Computed values

crystal & symmetry & method & theoretical bandgap [eV] \\
\hline
AgCu & P63/mmc & TM & 0.00 \\